Calculated properties

Co3AgRu3 (I4mm) by DFT-PBEsol -> density ρ 11.08 g cm⁻³, average nearest-neighbor distance ⟨d_NN⟩ 2.505 Å, length of lattice vector a 2.624 Å, cell parameter along the c axis 25.59 Å, mean Ru-site bond distance (CN = 12) 2.649 Å
orthorhombic Ni3AgCuGa3 (Pmm2) by TM (remark: doubtful: the cell isn't fully relaxed) -> E_form -0.2 eV/atom
orthorhombic Ti6W5Rh (Immm) by DFT-r2SCAN -> density of states N(E) averaged over approximately E_F ± 0.4 eV 1.172 states/eV per atom
cubic CrHf2Pd (Fm-3m) by DFT-PBEsol -> volume 17 Å³/atom
rhombohedral KGdTe2 (R-3m) by DFT-PBEsol -> bulk modulus 29 GPa
orthorhombic Nb6Mo5Al (Immm) by SOGGA11 -> E_form -0.2 eV/atom
monoclinic MgAg2MnO4 (P2/m), (001)-plane biaxial strain: -1.5% by DFT-HSE06 -> volume 12 Å³/atom
Fe5Ni4Si3 (Imm2) by DFT-PBEsol -> E_form -0.3 eV/atom